Calculations on monoclinic SnGeTe2 (space group Pm) with vdW-DF3-opt2 yield a density of states within about 0.4 eV of the Fermi level of 0.150 states/eV per atom and an energy of mixing from GeTe and SnTe in the P3m1 structure of 7.589 meV/atom.